Simulation summary

formula; symmetry; system; method; remark; result
PtZn3; C2/m; neutral Zn vacancy (site 2 of 3), 32-atom supercell; GGA-PBEsol; -; density of states within about 0.4 eV of the Fermi level 0.307 states/eV per atom
LaYPd6; P4/mmm; neutral Y vacancy, 32-atom supercell; mTASK; -; density of states within about 0.4 eV of the Fermi level 0.543 states/eV per atom
Nb2WAlC2; P3m1; -; GGA-PBEsol; -; density of states within about 0.4 eV of the Fermi level 0.414 states/eV per atom
sudovikovite (PtSe2); -; neutral interstitial O, 27-atom supercell; r2SCAN+D3(BJ); -; density of states within about 0.4 eV of the Fermi level 0.178 states/eV per atom
BaSr2Ca4; P3m1; neutral Sr-on-Ba antisite, 28-atom cell; HSE; -; density of states within about 0.4 eV of the Fermi level 1.033 states/eV per atom
SrPtAgGa2; Cmme; Li replacing Ag, on 1 of 6 sublattice sites; HSE; -; density of states within about 0.4 eV of the Fermi level 0.461 states/eV per atom
Sr5Ca2; C2/m; La replacing Ca, on 1 of 8 sublattice sites; r²SCAN; -; density of states within about 0.4 eV of the Fermi level 1.262 states/eV per atom
Ni2AlO4; I41/amd; Co replacing Al, on 1 of 4 sublattice sites; mBEEF; -; "density of states within about 0.4 eV of the Fermi level 0.387 states/eV per atom; spin polarisation near the Fermi level 95.30 %; net spin moment of the cell 14 μB; largest spin moment on one atom 2.379 μB"
Cr8Ru; I4/mmm; neutral Cr vacancy (8-fold site), 27-atom supercell; GGA-PBEsol; -; density of states within about 0.4 eV of the Fermi level 0.945 states/eV per atom
Y2AuIn8; P4/mmm; neutral Y interstitial, 33-atom supercell; GGA-PBEsol; -; density of states within about 0.4 eV of the Fermi level 0.423 states/eV per atom
Hf3TiN4; Cmmm; Zr replacing Hf (site 2 of 2), 8.33% Zr-doped; HSE; -; density of states within about 0.4 eV of the Fermi level 0.287 states/eV per atom
1T-NbTe2; -; Sn replacing Te, 5.56% Sn-doped; rVV10; doubtful: the cells may differ in a second way, such as a distortion that only some of them made, so their differences needn't come from the stated change; density of states within about 0.4 eV of the Fermi level 0.541 states/eV per atom
Mo2Rh3Co3; P-6m2; -; HSE03; -; "density of states within about 0.4 eV of the Fermi level 0.496 states/eV per atom; spin polarisation near the Fermi level -3.63 %; largest spin moment on one atom 1.945 μB"
YRh4Ga6; P-6m2; Co substituting for Rh (10-fold site), 1 in 12; GGA-PBEsol; -; density of states within about 0.4 eV of the Fermi level 0.406 states/eV per atom
Au2Ag3Pd5Sn2; Cm; -; HSE; -; density of states within about 0.4 eV of the Fermi level 0.279 states/eV per atom
ScGe; Cmcm; -; BEEF-vdW; -; density of states within about 0.4 eV of the Fermi level 0.528 states/eV per atom
Sr2HfPt4Ge3; C222; Co substituting for Pt (site 1 of 3), 1 in 12; GGA-PBEsol; -; "density of states within about 0.4 eV of the Fermi level 0.558 states/eV per atom; spin polarisation near the Fermi level 0.32 %; net spin moment of the cell 1.379 μB; largest spin moment on one atom 1.031 μB"
CaLa2Zn3; P4/mmm; neutral antisite Zn on the La sublattice, 24-atom supercell; r²SCAN; -; density of states within about 0.4 eV of the Fermi level 0.754 states/eV per atom
In5Se8; I-4m2; Pb replacing In (6-fold site), on 1 of 10 sublattice sites; r²SCAN; doubtful: the average over energy may be far from the value at the Fermi level itself, and can even change the other way; density of states within about 0.4 eV of the Fermi level 0.626 states/eV per atom
Ca5Ge3; I4/mcm; Al replacing Ge (9-fold site), on 1 of 12 sublattice sites; r²SCAN; -; density of states within about 0.4 eV of the Fermi level 0.407 states/eV per atom
Ca3LaPt8; Cm; Y replacing Ca (next to 4 Ca and 12 Pt), on 1 of 9 sublattice sites; r2SCAN+SOC; -; density of states within about 0.4 eV of the Fermi level 0.568 states/eV per atom
LaYSbBi; R3m; -; GGA-PBEsol; -; "density of states within about 0.4 eV of the Fermi level 0.200 states/eV per atom; shear modulus (Hill average) 31.74 GPa; Young's modulus (Hill average) 80.67 GPa; elastic constant C11 99.57 GPa; elastic constant C12 30.83 GPa; elastic constant C13 46.06 GPa"
Ta15GeCo8; Imm2; -; r²SCAN; doubtful: the average over energy may be far from the value at the Fermi level itself, and can even change the other way; density of states within about 0.4 eV of the Fermi level 0.865 states/eV per atom
TaSiC2; Cm; Ga substituting for Si (site 1 of 2), 1 in 12; OFR2; -; density of states within about 0.4 eV of the Fermi level 0.303 states/eV per atom